At the HSE level, C3 Cl2 Mg4 N6 (P-3m1) shows a calculated E_g (direct) of 5.41 eV.
According to HSE, Ag1 Cs1 Pa1 Sb1 Se2 (Cmcm) has a calculated band gap E_g of 0.8 eV.
At the r²SCAN level, the (010) surface of Y2CdGa3Ge (Cmmm) shows an E_surf of 0.6 J m⁻².
At the r2SCAN+rVV10 level, Ca1 Pb1 S2 (P4/mmm) shows a formation energy per atom of -1.6 eV per atom.
According to r²SCAN, the neutral Al vacancy (Vac_Al) in Al1 C3 V2 W2 (P6_3/mmc) has a net moment change per monovacancy (ΔM_vac) of 0.00 μ_B.
According to r2SCAN+rVV10, Hg5Se4S (R3m) has a formation energy per atom of -0.2 eV per atom.
At the HSE06+D3 level, Cd1 Li1 Na1 S4 Sn1 (P2/m) shows a calculated band gap E_g of 1.3 eV.
According to HSE, B2 Bi1 Ga1 O6 (R-3) has a calculated band gap E_g of 5.5 eV.
At the r2SCAN+rVV10 level, ordered PbSn0.5Ge0.5Te2 (Pm) shows a volume of 32 Å³ per atom.
According to r²SCAN, wurtzite ZnO (P63mc) has a (∂E_g/∂T)_V at T ≈ 300 K (fixed cell, r²SCAN phonons) of -0.381 meV/K.
According to r2SCAN+rVV10, NbAs (I41md) has a mass per unit volume of 7.99 g/cm^3, an energy above the lowest-energy combination of other phases of -118 meV/atom, an energy of cohesion of 5.73 eV per atom and a DOS at E_F of 0.06 per eV per atom. In experiments on it, the density is 7.93 g/cm³ (tetragonal).
At the r²SCAN level, Bi8 Ca1 K3 Ni6 Sc6 Se3 Y3 (P3m1) shows a net spin moment of 0.0 μ_B/atom.
At the r2SCAN+rVV10 level, ordered Ge0.25Si0.75C (P6_3mc) shows a volume of 11 Å³ per atom.
At the r2SCAN+rVV10 level, Al5 Ge2 Ir8 K2 Mg1 (I4/mmm) shows a mass per unit volume of 10.49 g/cm^3, an energy above the lowest-energy combination of other phases of 82 meV/atom, an energy of cohesion of 5.75 eV per atom and a DOS at E_F of 0.34 per eV per atom.
At the r²SCAN level, Al2 Fe2 Ir1(110) (I4/mmm) shows a work function φ of 4.9 eV.
According to r²SCAN, Al2 Ba1 La2 O9 Ti1 (P3c1) has a mass per unit volume of 6.34 g/cm^3, an energy above the lowest-energy combination of other phases of 33 meV/atom and an energy of cohesion of 6.67 eV per atom.